Relaxed structures from a DFT study of interstitial H near the interface of amorphous Al2O3 on monolayer WSe2

They can include metastable forms and reference structures, such as a clean host or a free molecule. Learned potentials proposed many of the starting structures, and made any amorphous part.

A periodic cell (Al64H9O100Se32W16, charge +1), relaxed in HSE06+D3(BJ):
221
Lattice="13.1978 0 0 0 11.4296 0 0 0 19.3007" pbc="T T T"
Se 4.002 0.842 1.62
Se 7.309 0.851 1.636
Se 2.346 3.679 1.632
Se 5.658 3.683 1.641
Se 0.684 6.543 1.65
Se 4.01 6.527 1.597
Se 7.315 6.535 1.629
Se 2.345 9.415 1.602
Se 5.655 9.413 1.6
Se 8.956 9.419 1.632
Se 12.235 9.432 1.638
Se 0.707 0.833 1.661
Se 10.596 0.855 1.671
Se 8.944 3.706 1.685
Se 12.23 3.72 1.704
Se 10.593 6.577 1.728
W 3.998 8.44 3.237
W 0.71 2.749 3.313
W 3.996 2.739 3.288
W 7.298 2.74 3.314
W 10.589 2.752 3.336
W 2.37 5.587 3.269
W 5.652 5.599 3.279
W 8.933 5.603 3.333
W 12.248 5.607 3.339
W 0.701 8.475 3.27
W 7.294 8.451 3.263
W 10.599 8.491 3.316
W 2.367 11.308 3.277
W 5.649 11.316 3.27
W 8.937 11.313 3.299
W 12.254 11.317 3.308
Se 0.726 0.834 4.935
Se 4.008 0.831 4.936
Se 7.282 0.826 4.95
Se 5.636 3.7 4.948
Se 0.734 6.564 4.92
Se 4.003 6.553 4.914
Se 7.273 6.57 4.948
Se 2.376 9.39 4.905
Se 5.625 9.397 4.896
Se 8.914 9.401 4.933
Se 10.586 0.827 4.959
Se 2.363 3.703 4.955
Se 8.93 3.694 4.989
Se 12.258 3.696 4.986
Se 10.592 6.582 4.975
Se 12.268 9.42 4.954
H 1.388 7.49 7.033
H 1.702 11.178 7.121
H 9.54 6.271 7.458
O 12.344 0.611 7.685
H 7.44 8.53 7.76
O 6.96 9.37 7.811
O 9.708 10.293 7.769
O 1.478 10.555 7.817
O 1.397 2.244 7.911
O 9.448 5.454 7.944
Al 10.628 0.421 8.044
O 1.316 7.619 7.989
O 6.861 6.134 8.146
O 4.214 7.512 8.102
O 9.104 1.155 8.218
O 6.622 0.475 8.324
O 11.663 3.264 8.346
O 7.066 3.403 8.312
O 12.018 6.035 8.341
O 4.283 1.943 8.386
Al 12.967 2.194 8.448
O 12.133 8.994 8.356
Al 8.033 10.904 8.376
O 4.385 4.739 8.515
Al 5.307 8.943 8.487
O 4.223 10.318 8.599
Al 13.003 10.584 8.591
Al 5.371 3.305 8.688
Al 12.859 7.412 8.73
Al 10.915 4.762 8.825
Al 7.934 4.97 8.814
Al 5.354 6.314 8.886
Al 5.053 0.426 8.978
Al 2.725 7.337 9.031
Al 2.612 2.023 9.06
Al 8.252 2.349 9.097
Al 10.567 9.471 9.059
Al 2.447 10.298 9.353
O 9.308 3.717 9.531
O 11.354 11.051 9.645
O 5.905 8.019 9.821
O 2.305 5.86 9.861
O 9.772 8.221 9.891
O 2.702 0.494 10.009
O 0.725 10.101 10.026
O 8.376 10.485 10.107
O 13.144 1.747 10.222
Al 3.594 4.618 10.17
O 2.877 8.686 10.191
O 2.461 3.198 10.408
O 5.276 3.376 10.511
O 0.109 7.428 10.476
O 7.74 1.743 10.638
O 4.904 5.908 10.636
O 5.092 0.627 10.722
O 7.588 5.019 10.66
O 10.637 5.508 10.659
Al 11.946 0.728 11.137
Al 1.002 5.978 11.116
Al 8.531 8.962 11.119
Al 9.223 4.439 11.228
O 0.049 4.458 11.266
Al 10.685 7.258 11.284
Al 8.558 0.286 11.437
Al 13.174 9.209 11.364
Al 6.147 1.805 11.518
Al 0.898 2.804 11.462
Al 5.74 7.66 11.493
Al 3.514 0.606 11.65
Al 6.004 4.741 11.562
O 10.237 0.929 11.659
O 11.458 8.854 11.716
O 9.073 7.452 11.975
Al 2.992 8.683 11.973
O 6.899 8.92 12.011
O 10.424 3.473 12.156
Al 11.705 4.722 12.164
O 12.624 10.837 12.233
O 3.601 10.357 12.388
O 7.062 0.43 12.539
O 1.868 0.982 12.545
O 1.998 6.188 12.489
O 1.31 8.858 12.528
O 9.071 10.086 12.487
O 12.56 1.857 12.645
O 6.581 3.274 12.618
O 6.419 6.351 12.627
O 4.363 7.788 12.613
O 11.655 6.469 12.659
O 4.291 1.88 12.791
O 1.796 3.436 13.032
O 4.5 4.755 13.004
O 8.725 5.104 13.117
Al 8.078 6.74 13.141
Al 10.833 10.007 13.059
Al 10.585 1.926 13.216
Al 0.315 0.499 13.448
Al 7.38 9.659 13.582
Al 2.643 5.084 13.681
O 8.725 2.208 13.779
Al 7.912 3.755 13.831
O 12.197 4.29 13.83
Al 4.979 6.464 13.783
Al 2.739 1.947 13.871
Al 5.181 3.202 13.887
O 10.807 0.083 14.036
Al 7.501 1.003 14.122
Al 3.949 10.387 14.113
Al 0.468 3.521 14.284
Al 11.802 7.066 14.279
O 7.892 8.036 14.329
Al 1.194 8.974 14.255
O 10.999 8.693 14.371
O 5.576 9.978 14.597
O 0.497 10.54 14.688
O 0.923 1.867 14.845
O 6.547 4.307 14.824
O 3.556 6.163 14.82
O 2.88 9.109 14.828
O 7.923 10.879 14.777
O 3.327 0.46 14.853
O 6.135 1.812 14.907
O 3.649 3.205 14.935
O 0.237 7.631 14.941
O 11.001 2.32 14.98
O 1.375 4.894 14.986
Al 11.225 4.064 15.33
O 5.819 6.989 15.418
O 11.167 5.965 15.519
Al 10.629 0.646 15.712
O 9.473 4.194 15.952
Al 7.556 7.652 16.056
Al 10.557 8.949 16.099
O 12.815 3.611 16.279
Al 4.402 6.434 16.319
O 8.974 1.209 16.405
Al 5.78 10.171 16.364
O 12.235 0.498 16.515
Al 6.647 4.699 16.52
O 9.414 7.709 16.51
O 9.925 10.478 16.518
Al 0.219 10.6 16.505
Al 8.24 10.922 16.525
Al 3.225 0.535 16.618
Al 0.231 1.83 16.619
Al 0.944 4.739 16.639
Al 3.044 8.972 16.635
Al 6.104 1.777 16.677
Al 3.677 3.503 16.692
Al 9.655 5.94 16.656
Al 0.186 7.887 16.7
O 7.764 5.996 16.81
O 7.182 9.23 16.798
O 12.144 9.076 16.885
O 4.078 10.393 16.942
O 1.511 0.522 17.044
Al 8.999 2.829 17.016
O 4.89 4.81 16.966
O 1.351 9.19 16.994
O 6.605 0.165 17.064
O 4.349 1.883 17.136
O 7.181 3.114 17.226
O 3.674 7.573 17.327
O 2.131 3.756 17.393
O 0.534 6.311 17.478
O 10.255 2.847 18.234
O 10.411 5.464 18.154
O 12.78 2.12 18.383
H 11.789 2.346 18.355
H 10.409 3.801 18.428
H 0.632 6.315 18.448
H 10.403 6.074 18.891
H 0.002 2.763 18.963

A periodic cell (Al64H9O100Se32W16, net moment 1 μB), relaxed in HSE06+D3(BJ):
221
Lattice="13.1978 0 0 0 11.4296 0 0 0 19.3007" pbc="T T T"
H 1.825 7.176 0.43
Se 0.823 6.618 1.454
Se 0.738 0.857 1.633
Se 4.04 0.863 1.594
Se 7.345 0.869 1.61
Se 10.631 0.875 1.644
Se 2.379 3.69 1.596
Se 5.699 3.701 1.614
Se 4.07 6.547 1.569
Se 7.36 6.549 1.605
Se 5.695 9.433 1.568
Se 8.994 9.427 1.607
Se 12.261 9.447 1.6
Se 2.392 9.453 1.568
Se 8.984 3.726 1.673
Se 12.262 3.765 1.706
Se 10.649 6.568 1.687
W 2.398 5.617 3.21
W 0.746 8.48 3.207
W 4.038 8.464 3.204
W 7.325 8.466 3.237
W 2.402 11.332 3.25
W 5.686 11.332 3.243
W 0.746 2.772 3.287
W 4.033 2.762 3.259
W 7.331 2.756 3.292
W 10.624 2.759 3.324
W 5.694 5.613 3.256
W 8.974 5.629 3.315
W 10.64 8.486 3.282
W 8.973 11.328 3.271
W 12.287 11.332 3.278
W 12.227 5.605 3.401
Se 0.759 0.85 4.908
Se 7.318 0.838 4.924
Se 10.618 0.828 4.938
Se 4.043 0.851 4.907
Se 2.398 3.735 4.914
Se 5.669 3.717 4.925
Se 0.768 6.585 4.873
Se 4.026 6.57 4.875
Se 7.304 6.59 4.926
Se 2.401 9.402 4.865
Se 5.658 9.415 4.871
Se 8.954 9.413 4.899
Se 12.313 9.423 4.907
Se 8.962 3.71 4.967
Se 12.288 3.679 4.997
Se 10.593 6.613 4.994
H 1.377 7.439 7.029
H 1.707 11.119 7.088
H 9.53 6.253 7.439
O 12.34 0.618 7.689
H 7.434 8.53 7.752
O 6.954 9.369 7.808
O 9.702 10.298 7.772
O 1.472 10.545 7.822
O 1.389 2.268 7.922
O 9.44 5.447 7.946
Al 10.624 0.425 8.05
O 1.309 7.604 7.981
O 6.852 6.132 8.148
O 4.207 7.513 8.107
O 9.098 1.158 8.224
O 6.611 0.47 8.32
O 7.058 3.402 8.32
O 12.007 6.04 8.345
O 4.275 1.948 8.392
O 11.652 3.268 8.361
O 12.128 8.997 8.357
Al 8.026 10.905 8.376
Al 12.961 2.202 8.46
O 4.378 4.74 8.524
Al 5.301 8.943 8.488
O 4.218 10.317 8.602
Al 12.997 10.589 8.593
Al 5.364 3.308 8.698
Al 12.855 7.415 8.732
Al 10.906 4.768 8.836
Al 7.926 4.97 8.82
Al 5.347 6.314 8.891
Al 5.044 0.429 8.981
Al 2.715 7.337 9.033
Al 2.602 2.031 9.07
Al 8.246 2.351 9.107
Al 10.562 9.473 9.062
Al 2.441 10.298 9.359
O 9.297 3.719 9.542
O 11.348 11.054 9.646
O 5.903 8.021 9.821
O 2.301 5.859 9.865
O 9.761 8.226 9.89
O 2.698 0.496 10.006
O 0.718 10.105 10.028
O 8.362 10.489 10.107
O 13.141 1.748 10.228
Al 3.591 4.62 10.185
O 2.868 8.685 10.195
O 2.461 3.198 10.424
O 5.269 3.383 10.52
O 0.109 7.432 10.475
O 7.724 1.743 10.641
O 4.9 5.914 10.641
O 5.084 0.633 10.724
O 7.579 5.025 10.662
O 10.625 5.514 10.658
Al 11.939 0.732 11.145
Al 0.996 5.979 11.12
Al 8.523 8.968 11.121
Al 9.214 4.447 11.24
O 0.045 4.46 11.262
Al 10.678 7.26 11.287
Al 8.546 0.288 11.442
Al 13.168 9.216 11.372
Al 6.133 1.81 11.532
Al 0.893 2.799 11.493
Al 5.734 7.663 11.493
Al 6.001 4.746 11.575
Al 3.503 0.616 11.651
O 10.224 0.933 11.653
O 11.449 8.859 11.71
O 9.064 7.458 11.976
Al 2.979 8.682 11.984
O 6.89 8.926 12.01
O 10.419 3.481 12.16
Al 11.708 4.723 12.171
O 12.616 10.838 12.236
O 3.587 10.366 12.387
O 7.048 0.431 12.544
O 1.851 1.013 12.528
O 2 6.203 12.486
O 1.301 8.87 12.534
O 9.062 10.093 12.484
O 12.534 1.848 12.639
O 6.58 3.281 12.628
O 6.417 6.359 12.627
O 4.362 7.797 12.614
O 11.65 6.473 12.655
O 4.287 1.889 12.786
O 4.501 4.765 13.007
O 1.778 3.457 13.052
O 8.714 5.107 13.112
Al 8.075 6.746 13.147
Al 10.822 10.009 13.063
Al 10.579 1.927 13.214
Al 0.303 0.512 13.459
Al 7.359 9.66 13.588
Al 2.622 5.106 13.701
O 8.715 2.206 13.768
O 12.206 4.287 13.824
Al 4.979 6.466 13.784
Al 2.723 1.967 13.871
Al 5.178 3.211 13.893
Al 7.922 3.763 13.862
O 10.797 0.087 14.038
Al 7.494 1.006 14.126
Al 3.936 10.394 14.113
Al 11.796 7.077 14.279
O 7.876 8.039 14.332
Al 1.173 8.983 14.269
Al 0.473 3.556 14.359
O 10.968 8.697 14.364
O 5.566 9.977 14.594
O 0.488 10.558 14.685
O 3.316 0.47 14.843
O 0.926 1.869 14.838
O 6.539 4.311 14.833
O 3.557 6.193 14.815
O 2.871 9.115 14.819
O 7.914 10.878 14.775
O 6.128 1.815 14.906
O 3.65 3.21 14.931
O 0.204 7.658 14.919
O 10.974 2.327 14.973
O 1.399 4.909 15.021
Al 11.207 4.069 15.316
O 5.833 6.962 15.425
O 11.104 5.957 15.474
Al 10.63 0.656 15.717
O 9.417 4.191 15.915
Al 7.556 7.651 16.067
Al 10.56 8.954 16.103
O 12.806 3.617 16.238
Al 4.395 6.443 16.321
O 8.957 1.209 16.395
Al 5.764 10.17 16.366
O 12.238 0.521 16.518
Al 6.623 4.711 16.529
O 9.404 7.716 16.503
O 9.919 10.484 16.522
Al 0.195 10.584 16.507
Al 8.231 10.923 16.522
Al 3.207 0.541 16.61
Al 0.26 1.855 16.631
Al 3.029 8.979 16.631
Al 6.08 1.781 16.676
Al 3.626 3.504 16.689
Al 0.894 4.83 16.696
Al 9.647 5.944 16.655
Al 0.186 7.821 16.735
O 7.761 5.994 16.846
O 7.17 9.232 16.797
O 12.152 9.08 16.864
O 4.065 10.406 16.931
Al 8.969 2.832 16.994
O 4.854 4.811 16.968
O 1.342 9.185 16.974
O 6.591 0.168 17.059
O 1.504 0.519 17.051
O 4.328 1.889 17.132
O 7.154 3.117 17.227
O 3.735 7.619 17.328
O 2.054 3.685 17.35
O 0.401 6.295 17.447
O 10.223 2.869 18.209
O 10.441 5.492 18.155
H 11.788 2.365 18.344
H 11.33 5.834 18.261
O 12.778 2.163 18.384
H 10.396 3.824 18.387
H 13.179 2.847 18.931

A periodic cell (Al64H9O100Se32W16, charge -1), relaxed in HSE06+D3(BJ):
221
Lattice="13.1978 0 0 0 11.4296 0 0 0 19.3007" pbc="T T T"
Se 3.559 0.428 1.647
Se 3.547 6.119 1.638
Se 6.856 6.126 1.649
Se 5.206 8.985 1.644
Se 8.504 8.992 1.649
Se 0.262 0.41 1.654
Se 6.861 0.423 1.655
Se 10.158 0.43 1.665
Se 1.903 3.279 1.664
Se 5.207 3.269 1.659
Se 8.498 3.281 1.672
Se 11.795 3.302 1.715
Se 0.232 6.125 1.673
Se 10.146 6.135 1.695
Se 1.854 8.946 1.682
Se 11.8 8.981 1.658
W 0.263 2.322 3.322
W 3.554 2.324 3.315
W 6.856 2.323 3.321
W 10.147 2.336 3.325
W 1.901 5.183 3.312
W 5.199 5.181 3.303
W 8.491 5.18 3.328
W 0.225 8.014 3.34
W 3.553 8.018 3.29
W 6.852 8.033 3.301
W 10.148 8.049 3.315
W 1.916 10.883 3.289
W 5.205 10.893 3.298
W 8.504 10.894 3.312
W 11.814 10.889 3.308
W 11.802 5.19 3.353
Se 0.283 0.405 4.933
Se 1.911 8.973 4.939
Se 5.193 8.984 4.944
Se 3.557 0.413 4.956
Se 6.85 0.413 4.959
Se 10.168 0.427 4.951
Se 1.91 3.284 4.968
Se 5.202 3.281 4.966
Se 8.497 3.277 4.986
Se 11.805 3.268 4.987
Se 0.262 6.116 4.999
Se 3.554 6.128 4.961
Se 6.837 6.136 4.962
Se 10.139 6.152 4.969
Se 8.495 8.983 4.952
Se 11.787 8.997 4.976
H 1.909 11.182 7.13
H 1.604 8.181 7.176
H 9.61 6.402 7.515
O 12.413 0.733 7.695
H 7.51 8.66 7.714
O 7.024 9.494 7.78
O 9.787 10.363 7.769
O 1.611 10.613 7.845
O 1.481 2.322 7.911
O 9.531 5.572 7.981
O 1.458 7.741 8.025
Al 10.709 0.484 8.067
O 6.946 6.211 8.128
O 4.293 7.627 8.148
O 9.203 1.251 8.203
O 6.725 0.592 8.31
O 7.159 3.5 8.31
O 12.078 6.192 8.287
O 12.257 9.116 8.327
O 4.378 2.054 8.364
O 11.796 3.427 8.355
Al 8.118 10.997 8.373
Al 13.057 2.312 8.465
O 4.472 4.841 8.511
Al 5.397 9.045 8.509
O 4.328 10.422 8.627
Al 13.116 10.71 8.587
Al 5.464 3.413 8.693
Al 12.981 7.523 8.7
Al 11.021 4.903 8.832
Al 8.023 5.065 8.827
Al 5.447 6.415 8.879
Al 5.152 0.54 8.964
Al 10.68 9.546 9.046
Al 2.709 2.129 9.053
Al 8.351 2.445 9.088
Al 2.831 7.485 9.142
Al 2.556 10.382 9.446
O 9.408 3.805 9.528
O 11.436 11.14 9.639
O 6.063 8.109 9.799
O 2.401 5.97 9.892
O 9.862 8.303 9.857
O 2.812 0.613 9.997
O 0.806 10.235 10.03
O 8.464 10.588 10.097
O 0.04 1.851 10.221
Al 3.695 4.73 10.177
O 2.986 8.808 10.312
O 2.573 3.3 10.4
O 0.178 7.514 10.448
O 5.386 3.502 10.51
O 7.848 1.85 10.63
O 10.748 5.606 10.638
O 5.016 6.016 10.622
O 5.213 0.789 10.689
O 7.701 5.126 10.656
Al 12.04 0.843 11.142
Al 8.65 9.066 11.112
Al 9.338 4.537 11.226
Al 1.101 6.104 11.152
O 0.172 4.561 11.261
Al 10.805 7.354 11.261
Al 0.045 9.319 11.34
Al 8.66 0.388 11.432
Al 6.26 1.936 11.52
Al 1.021 2.893 11.497
Al 5.864 7.769 11.473
Al 3.644 0.755 11.624
O 10.332 1.048 11.646
Al 6.114 4.867 11.571
O 11.529 8.971 11.668
O 9.198 7.556 11.962
O 7.026 9.024 11.995
O 10.548 3.582 12.153
Al 11.837 4.819 12.167
Al 3.082 8.829 12.24
O 12.689 10.947 12.229
O 3.785 10.544 12.307
O 7.168 0.549 12.529
O 1.962 1.152 12.492
O 2.099 6.323 12.52
O 1.305 8.967 12.482
O 9.187 10.205 12.464
O 12.655 1.952 12.633
O 6.707 3.4 12.615
O 6.556 6.454 12.617
O 11.781 6.575 12.629
O 4.527 7.863 12.584
O 4.413 2.029 12.763
O 1.915 3.578 13.044
O 4.625 4.887 13.006
Al 10.948 10.13 13.047
O 8.852 5.208 13.1
Al 8.208 6.847 13.132
Al 10.7 2.029 13.219
Al 0.431 0.612 13.433
Al 7.472 9.767 13.578
Al 2.763 5.234 13.714
O 8.841 2.32 13.773
Al 8.041 3.874 13.845
O 12.346 4.391 13.818
Al 5.114 6.601 13.792
Al 2.854 2.083 13.852
Al 5.302 3.335 13.881
O 10.91 0.204 14.036
Al 7.62 1.113 14.109
Al 4.081 10.498 14.056
Al 1.311 9.084 14.233
Al 11.939 7.192 14.251
O 8.017 8.141 14.318
O 11.118 8.818 14.348
O 3.033 9.127 14.262
Al 0.618 3.673 14.351
O 5.74 10.101 14.518
O 0.634 10.675 14.653
O 3.455 0.575 14.792
O 1.072 1.986 14.824
O 6.672 4.437 14.822
O 3.701 6.306 14.838
O 8.074 10.993 14.753
O 6.261 1.936 14.883
O 3.782 3.32 14.923
O 0.34 7.75 14.881
O 11.115 2.436 14.972
O 1.543 5.013 15.029
Al 11.351 4.178 15.313
O 11.239 6.067 15.433
O 5.969 7.1 15.446
Al 10.786 0.766 15.723
O 9.578 4.301 15.933
Al 7.712 7.763 16.055
Al 10.747 9.068 16.1
O 12.948 3.723 16.243
Al 4.509 6.625 16.346
Al 5.91 10.261 16.291
O 9.119 1.318 16.421
O 12.407 0.627 16.507
Al 6.747 4.846 16.517
O 9.57 7.837 16.494
O 10.079 10.588 16.521
Al 0.394 10.689 16.466
Al 8.384 11.031 16.502
Al 3.37 0.622 16.553
Al 0.427 1.958 16.606
Al 9.815 6.063 16.639
Al 6.217 1.89 16.653
Al 3.772 3.623 16.68
Al 1.042 4.937 16.701
Al 0.415 7.934 16.674
O 7.921 6.107 16.833
O 12.365 9.196 16.838
O 1.6 9.278 16.821
O 7.323 9.348 16.769
O 4.231 10.496 16.826
O 6.733 0.272 17.01
O 1.671 0.62 17.021
Al 9.107 2.949 17.006
O 4.985 4.944 16.958
O 4.468 1.992 17.105
O 7.284 3.236 17.207
O 2.2 3.791 17.356
O 0.563 6.417 17.43
O 3.934 7.709 17.492
Al 3.196 9.23 17.631
O 10.687 5.642 18.108
H 11.592 5.963 18.137
O 10.329 3.01 18.253
O 13.023 2.264 18.392
H 12.056 2.505 18.406
H 10.542 3.96 18.393
H 0.317 2.882 18.945
H 3.09 9.9 19.056
